Computed values

## Ba2RuAlO6 (Fm-3m), +3% shear strain between [110] and [001]
HSE12 results
remark: not the ground state; without LO-TO splitting
highest-frequency Γ mode without LO–TO splitting: 763 1/cm

## TaRh (P4/mmm)
PET-OMat-S (machine-learned potential) results
maximum zone-centre phonon frequency ω_max of the modelled cell: 204.6 1/cm

## Si2Se3O (C2)
PET-MAD-S 1.6 (machine-learned potential) results
elastic-constant Debye temperature T_D: 287.6 K

## ScPtRhIn (F-43m)
SCAN results
formation energy from the elements: -0.99 eV/atom

## VAl (R-3m)
rSCAN results
electronic density of states near the Fermi level (within about 0.2 eV): 0.836 states/eV per atom
average Fermi velocity: 3.312 10⁵ m/s

## Ga2PSb (R3m)
HISS results
computed minimum direct band gap: 0.622 eV

## SrNi2As2 (I4/mmm), (100) plane strained biaxially by -1.5%
OFR2 results
electronic density of states near the Fermi level (within about 0.2 eV): 0.601 states/eV per atom
strain energy: 4.231 meV per atom
average in-plane normal stress (+ tensile, − compressive): -2.326 GPa

## Cu4Si (I4/m), +0.75% strain applied along the [001] axis
r²SCAN results
volume: 11.6 Å^3/atom

## Mg2Ag4Si2SeS7 (Pm)
r²SCAN results
volume: 22.0 Å^3/atom

## GeIBr2 (C2/m)
r2SCAN+D3(BJ) results
formation energy from the elements: -0.76 eV/atom

## Y2SiMoO8 (I-4), using the Y2GeMoO8 cell parameters
DD-RSH-CAM results
computed minimum direct band gap: 5.193 eV

## L21 TiAu2In
LDA results
average Fermi velocity: 3.906 10⁵ m/s

## Cu7Si (Fm-3m), -1% strain applied along the [110] axis
PBEsol+D3(BJ) results
computed VBM–CBM gap: 0.00 eV

## CdN6 (C2)
HISS+SOC results
computed minimum direct band gap: 4.781 eV

## GeSi5 (Imm2)
SOGGA11-X results
computed minimum direct band gap: 3.443 eV

## HgMgSe2 (P3m1)
r²SCAN results
formation energy from the elements: -0.85 eV/atom